Computed values

O-site N near the a-Al$_{2}$O$_{3}$/a-InGa$_{3}$Zn$_{2}$O$_{8}$ interface, 5.2 Å into the amorphous Al2O3 from interface 1, at a site bonded to 4 Al / DFT-HSE06 (remark: one site in one model; this method missed its lab check; includes rebonding) / E − E$_{V}$ of amorphous InGa$_{3}$Zn$_{2}$O$_{8}$ for the vertical -1 → 0 transition 0.29 eV / E$_{relax}$ after vertical transition (-1 → 0) 1.95 eV / ΔQ between the relaxed geometries of charge states 0 and -1 11.7 amu^½ Å
O_i point defect near the interface of a-HfO$_{2}$ on a-InGa$_{3}$Zn$_{2}$O$_{8}$, 0.0 Å into the amorphous HfO2 from interface 2, bonded to 2 O at charge +2, bonded to 2 Hf + 1 In + 1 Zn at charge -2 / DFT-HSE06 (remark: one site in one model; the defect moves or rebonds away from this site; its depth differs with its charge; this method missed its lab check; includes rebonding) / E − E$_{V}$ of amorphous InGa$_{3}$Zn$_{2}$O$_{8}$ for the vertical +1 → 0 transition 3.05 eV / E$_{relax}$ after vertical transition (+1 → 0) 2.02 eV / ΔQ between the relaxed geometries of charge states +1 and 0 20.9 amu^½ Å